gaseous GaMeF, name: fluoro(methyl)gallium by binary-encounter-Bethe (BEB) theory on G0W0 levels//ωB97X-D3(BJ) (remark: not checked against measurements) -> total electron-impact ionization cross section at 10 eV 0.157 Å², total electron-impact ionization cross section at 12 eV 0.361 Å², total electron-impact ionization cross section at 15 eV 0.901 Å², total electron-impact ionization cross section at 20 eV 2.48 Å², total electron-impact ionization cross section at 30 eV 4.72 Å², total electron-impact ionization cross section at 50 eV 6.79 Å²
gaseous SiH3(NHtBu), name: (tert-butylamino)silane by binary-encounter-Bethe (BEB) theory on G0W0 levels//ωB97X-D3(BJ) (remark: not checked against measurements) -> total electron-impact ionization cross section at 10 eV 0.125 Å², total electron-impact ionization cross section at 12 eV 0.431 Å², total electron-impact ionization cross section at 15 eV 2.28 Å², total electron-impact ionization cross section at 20 eV 6.59 Å², total electron-impact ionization cross section at 30 eV 12.8 Å², total electron-impact ionization cross section at 50 eV 17.6 Å²
gaseous VCl3(NCO), name: trichloro(isocyanato)vanadium by binary-encounter-Bethe (BEB) theory on G0W0 levels//ωB97X-D3(BJ) (remark: not checked against measurements) -> total electron-impact ionization cross section at 10 eV 0.00455 Å², total electron-impact ionization cross section at 12 eV 0.140 Å², total electron-impact ionization cross section at 15 eV 1.94 Å², total electron-impact ionization cross section at 20 eV 5.90 Å², total electron-impact ionization cross section at 30 eV 11.5 Å², total electron-impact ionization cross section at 50 eV 16.3 Å²
gaseous SiH2(NHtBu)2, name: bis(tert-butylamino)silane (BTBAS) by binary-encounter-Bethe (BEB) theory on G0W0 levels//ωB97X-D3(BJ) (remark: not checked against measurements) -> total electron-impact ionization cross section at 10 eV 0.336 Å², total electron-impact ionization cross section at 12 eV 1.03 Å², total electron-impact ionization cross section at 15 eV 4.24 Å², total electron-impact ionization cross section at 20 eV 11.7 Å², total electron-impact ionization cross section at 30 eV 22.5 Å², total electron-impact ionization cross section at 50 eV 31.0 Å²
gaseous RuCl2(CO)2, name: dicarbonyldichlororuthenium by binary-encounter-Bethe (BEB) theory on G0W0 levels//ωB97X-D3(BJ) (remark: not checked against measurements) -> total electron-impact ionization cross section at 10 eV 0.0573 Å², total electron-impact ionization cross section at 12 eV 0.666 Å², total electron-impact ionization cross section at 15 eV 2.79 Å², total electron-impact ionization cross section at 20 eV 6.43 Å², total electron-impact ionization cross section at 30 eV 12.0 Å², total electron-impact ionization cross section at 50 eV 16.7 Å²
gaseous TeHBr, name: bromohydridotellurium by binary-encounter-Bethe (BEB) theory on G0W0 levels//ωB97X-D3(BJ) (remark: not checked against measurements) -> total electron-impact ionization cross section at 10 eV 0.408 Å², total electron-impact ionization cross section at 12 eV 1.22 Å², total electron-impact ionization cross section at 15 eV 3.18 Å², total electron-impact ionization cross section at 20 eV 5.81 Å², total electron-impact ionization cross section at 30 eV 8.81 Å², total electron-impact ionization cross section at 50 eV 10.4 Å²
gaseous Ti(OMe)4(NHMe2), name: (dimethylamine)tetramethoxotitanium by binary-encounter-Bethe (BEB) theory on G0W0 levels//ωB97X-D3(BJ) (remark: not checked against measurements) -> total electron-impact ionization cross section at 10 eV 0.119 Å², total electron-impact ionization cross section at 12 eV 1.49 Å², total electron-impact ionization cross section at 15 eV 4.26 Å², total electron-impact ionization cross section at 20 eV 11.3 Å², total electron-impact ionization cross section at 30 eV 21.7 Å², total electron-impact ionization cross section at 50 eV 30.7 Å²
gaseous MoPhCl5, name: pentachloro(phenyl)molybdenum by binary-encounter-Bethe (BEB) theory on G0W0 levels//ωB97X-D3(BJ) (remark: not checked against measurements) -> total electron-impact ionization cross section at 10 eV 0.154 Å², total electron-impact ionization cross section at 12 eV 1.61 Å², total electron-impact ionization cross section at 15 eV 6.23 Å², total electron-impact ionization cross section at 20 eV 14.9 Å², total electron-impact ionization cross section at 30 eV 26.4 Å², total electron-impact ionization cross section at 50 eV 35.2 Å²
gaseous PdH(hfac), name: (hexafluoroacetylacetonato)hydridopalladium by binary-encounter-Bethe (BEB) theory on G0W0 levels//ωB97X-D3(BJ) (remark: not checked against measurements) -> total electron-impact ionization cross section at 10 eV 0.0212 Å², total electron-impact ionization cross section at 12 eV 0.533 Å², total electron-impact ionization cross section at 15 eV 1.92 Å², total electron-impact ionization cross section at 20 eV 5.65 Å², total electron-impact ionization cross section at 30 eV 12.9 Å², total electron-impact ionization cross section at 50 eV 20.4 Å²
gaseous WOBr3, name: tribromooxotungsten by binary-encounter-Bethe (BEB) theory on G0W0 levels//ωB97X-D3(BJ) (remark: not checked against measurements) -> total electron-impact ionization cross section at 10 eV 0.179 Å², total electron-impact ionization cross section at 12 eV 0.728 Å², total electron-impact ionization cross section at 15 eV 3.48 Å², total electron-impact ionization cross section at 20 eV 8.19 Å², total electron-impact ionization cross section at 30 eV 13.9 Å², total electron-impact ionization cross section at 50 eV 17.9 Å²
gaseous Bi(SiH3)2, name: bis(silyl)bismuth by binary-encounter-Bethe (BEB) theory on G0W0 levels//ωB97X-D3(BJ) (remark: not checked against measurements) -> total electron-impact ionization cross section at 10 eV 0.631 Å², total electron-impact ionization cross section at 12 eV 1.97 Å², total electron-impact ionization cross section at 15 eV 4.67 Å², total electron-impact ionization cross section at 20 eV 8.61 Å², total electron-impact ionization cross section at 30 eV 13.2 Å², total electron-impact ionization cross section at 50 eV 15.3 Å²
gaseous SnH3(SiMe3), name: trihydrido(trimethylsilyl)tin by binary-encounter-Bethe (BEB) theory on G0W0 levels//ωB97X-D3(BJ) (remark: not checked against measurements) -> total electron-impact ionization cross section at 10 eV 0.127 Å², total electron-impact ionization cross section at 12 eV 0.946 Å², total electron-impact ionization cross section at 15 eV 3.28 Å², total electron-impact ionization cross section at 20 eV 8.12 Å², total electron-impact ionization cross section at 30 eV 14.3 Å², total electron-impact ionization cross section at 50 eV 18.4 Å²
gaseous SnCpMe3, name: (cyclopentadienyl)trimethyltin by binary-encounter-Bethe (BEB) theory on G0W0 levels//ωB97X-D3(BJ) (remark: not checked against measurements) -> total electron-impact ionization cross section at 10 eV 0.636 Å², total electron-impact ionization cross section at 12 eV 1.97 Å², total electron-impact ionization cross section at 15 eV 4.97 Å², total electron-impact ionization cross section at 20 eV 11.2 Å², total electron-impact ionization cross section at 30 eV 19.7 Å², total electron-impact ionization cross section at 50 eV 25.9 Å²
gaseous SiCpCl, name: chloro(cyclopentadienyl)silicon by binary-encounter-Bethe (BEB) theory on G0W0 levels//ωB97X-D3(BJ) (remark: not checked against measurements) -> total electron-impact ionization cross section at 10 eV 0.332 Å², total electron-impact ionization cross section at 12 eV 1.48 Å², total electron-impact ionization cross section at 15 eV 3.90 Å², total electron-impact ionization cross section at 20 eV 8.20 Å², total electron-impact ionization cross section at 30 eV 14.1 Å², total electron-impact ionization cross section at 50 eV 18.4 Å²
gaseous IrBr(CO)2, name: bromodicarbonyliridium by binary-encounter-Bethe (BEB) theory on Hartree-Fock orbitals with an ωB97M-V threshold (remark: not checked against measurements) -> total electron-impact ionization cross section at 10 eV 0.0766 Å²
gaseous Zn(vinyl)2, name: divinylzinc by binary-encounter-Bethe (BEB) theory on Hartree-Fock orbitals with an ωB97M-V threshold (remark: not checked against measurements) -> total electron-impact ionization cross section at 10 eV 0.0793 Å²
gaseous PdF(acac), name: (acetylacetonato)fluoropalladium by binary-encounter-Bethe (BEB) theory on Hartree-Fock orbitals with an ωB97M-V threshold (remark: not checked against measurements) -> total electron-impact ionization cross section at 10 eV 0.133 Å², total electron-impact ionization cross section at 12 eV 0.435 Å², total electron-impact ionization cross section at 15 eV 1.36 Å², total electron-impact ionization cross section at 20 eV 4.57 Å², total electron-impact ionization cross section at 30 eV 10.4 Å², total electron-impact ionization cross section at 50 eV 16.1 Å²
gaseous SiCl2(OH2), name: aquadichlorosilicon by binary-encounter-Bethe (BEB) theory on G0W0 levels//ωB97X-D3(BJ) (remark: not checked against measurements) -> total electron-impact ionization cross section at 10 eV 0.147 Å², total electron-impact ionization cross section at 12 eV 0.663 Å², total electron-impact ionization cross section at 15 eV 2.46 Å², total electron-impact ionization cross section at 20 eV 5.48 Å², total electron-impact ionization cross section at 30 eV 9.49 Å², total electron-impact ionization cross section at 50 eV 12.5 Å²
gaseous CoBr(CO)3, name: bromotricarbonylcobalt by binary-encounter-Bethe (BEB) theory on G0W0 levels//ωB97X-D3(BJ) (remark: not checked against measurements; a ground state's spin is unsure) -> total electron-impact ionization cross section at 10 eV 0.264 Å², total electron-impact ionization cross section at 12 eV 1.17 Å², total electron-impact ionization cross section at 15 eV 2.56 Å², total electron-impact ionization cross section at 20 eV 5.11 Å², total electron-impact ionization cross section at 30 eV 9.89 Å², total electron-impact ionization cross section at 50 eV 14.4 Å²
gaseous AsH2(NH2), name: aminoarsine by binary-encounter-Bethe (BEB) theory on Hartree-Fock orbitals with an ωB97M-V threshold (remark: not checked against measurements) -> total electron-impact ionization cross section at 10 eV 0.0120 Å², total electron-impact ionization cross section at 12 eV 0.630 Å², total electron-impact ionization cross section at 15 eV 1.61 Å²
gaseous MoCl5(NHMe2), name: pentachloro(dimethylamine)molybdenum by binary-encounter-Bethe (BEB) theory on G0W0 levels//ωB97X-D3(BJ) (remark: not checked against measurements) -> total electron-impact ionization cross section at 10 eV 0.0628 Å², total electron-impact ionization cross section at 12 eV 0.997 Å², total electron-impact ionization cross section at 15 eV 4.89 Å², total electron-impact ionization cross section at 20 eV 12.4 Å², total electron-impact ionization cross section at 30 eV 22.4 Å², total electron-impact ionization cross section at 50 eV 30.1 Å²
gaseous SbH2(SH), name: dihydrido(sulfanyl)antimony by binary-encounter-Bethe (BEB) theory on Hartree-Fock orbitals with an ωB97M-V threshold (remark: not checked against measurements) -> total electron-impact ionization cross section at 10 eV 0.151 Å², total electron-impact ionization cross section at 12 eV 1.01 Å²
gaseous Hf(NH2)4, name: tetraamidohafnium by binary-encounter-Bethe (BEB) theory on G0W0 levels//ωB97X-D3(BJ) (remark: not checked against measurements) -> total electron-impact ionization cross section at 10 eV 0.348 Å², total electron-impact ionization cross section at 12 eV 1.48 Å², total electron-impact ionization cross section at 15 eV 3.58 Å², total electron-impact ionization cross section at 20 eV 7.28 Å², total electron-impact ionization cross section at 30 eV 12.1 Å², total electron-impact ionization cross section at 50 eV 16.0 Å²
gaseous CHCl, name: chloromethylene by binary-encounter-Bethe (BEB) theory on G0W0 levels//ωB97X-D3(BJ) (remark: not checked against measurements; a ground state's spin is unsure) -> total electron-impact ionization cross section at 10 eV 0.0201 Å², total electron-impact ionization cross section at 12 eV 0.293 Å², total electron-impact ionization cross section at 15 eV 0.847 Å², total electron-impact ionization cross section at 20 eV 2.16 Å², total electron-impact ionization cross section at 30 eV 4.02 Å², total electron-impact ionization cross section at 50 eV 5.52 Å²
gaseous NiCl2(NHMe2), name: dichloro(dimethylamine)nickel by binary-encounter-Bethe (BEB) theory on Hartree-Fock orbitals with an ωB97M-V threshold (remark: not checked against measurements; its ionization threshold is unsure) -> total electron-impact ionization cross section at 10 eV 0.00760 Å², total electron-impact ionization cross section at 12 eV 0.260 Å²
gaseous RuBr2(CO), name: dibromo(carbonyl)ruthenium by binary-encounter-Bethe (BEB) theory on G0W0 levels//ωB97X-D3(BJ) (remark: not checked against measurements) -> total electron-impact ionization cross section at 10 eV 0.105 Å², total electron-impact ionization cross section at 12 eV 1.11 Å², total electron-impact ionization cross section at 15 eV 3.73 Å², total electron-impact ionization cross section at 20 eV 7.60 Å², total electron-impact ionization cross section at 30 eV 12.7 Å², total electron-impact ionization cross section at 50 eV 16.4 Å²
gaseous MgCl(NMe2), name: chloro(dimethylamido)magnesium by binary-encounter-Bethe (BEB) theory on G0W0 levels//ωB97X-D3(BJ) (remark: not checked against measurements) -> total electron-impact ionization cross section at 10 eV 0.374 Å², total electron-impact ionization cross section at 12 eV 0.932 Å², total electron-impact ionization cross section at 15 eV 2.81 Å², total electron-impact ionization cross section at 20 eV 6.34 Å², total electron-impact ionization cross section at 30 eV 11.0 Å², total electron-impact ionization cross section at 50 eV 14.5 Å²
gaseous Sb(OMe), name: methoxoantimony by binary-encounter-Bethe (BEB) theory on G0W0 levels//ωB97X-D3(BJ) (remark: not checked against measurements) -> total electron-impact ionization cross section at 10 eV 0.535 Å², total electron-impact ionization cross section at 12 eV 1.27 Å², total electron-impact ionization cross section at 15 eV 2.49 Å², total electron-impact ionization cross section at 20 eV 4.64 Å², total electron-impact ionization cross section at 30 eV 7.44 Å², total electron-impact ionization cross section at 50 eV 9.44 Å²
gaseous SiCl3(dmp), name: trichloro(3-dimethylaminopropyl)silane by binary-encounter-Bethe (BEB) theory on G0W0 levels//ωB97X-D3(BJ) (remark: not checked against measurements) -> total electron-impact ionization cross section at 10 eV 0.151 Å², total electron-impact ionization cross section at 12 eV 0.694 Å², total electron-impact ionization cross section at 15 eV 3.86 Å², total electron-impact ionization cross section at 20 eV 10.9 Å², total electron-impact ionization cross section at 30 eV 20.8 Å², total electron-impact ionization cross section at 50 eV 28.6 Å²
gaseous MoBr5, name: molybdenum pentabromide by binary-encounter-Bethe (BEB) theory on Hartree-Fock orbitals with an ωB97M-V threshold (remark: not checked against measurements; its ionization threshold is unsure) -> total electron-impact ionization cross section at 10 eV 0.0669 Å²
gaseous GaCl(OMe), name: chloro(methoxo)gallium by binary-encounter-Bethe (BEB) theory on G0W0 levels//ωB97X-D3(BJ) (remark: not checked against measurements) -> total electron-impact ionization cross section at 10 eV 0.0884 Å², total electron-impact ionization cross section at 12 eV 0.413 Å², total electron-impact ionization cross section at 15 eV 1.77 Å², total electron-impact ionization cross section at 20 eV 4.27 Å², total electron-impact ionization cross section at 30 eV 7.67 Å², total electron-impact ionization cross section at 50 eV 10.5 Å²
gaseous RuO(OH)2, name: dihydroxooxoruthenium by binary-encounter-Bethe (BEB) theory on G0W0 levels//ωB97X-D3(BJ) (remark: not checked against measurements; a ground state's spin is unsure) -> total electron-impact ionization cross section at 10 eV 0.0222 Å², total electron-impact ionization cross section at 12 eV 0.325 Å², total electron-impact ionization cross section at 15 eV 1.41 Å², total electron-impact ionization cross section at 20 eV 3.68 Å², total electron-impact ionization cross section at 30 eV 6.91 Å², total electron-impact ionization cross section at 50 eV 9.92 Å²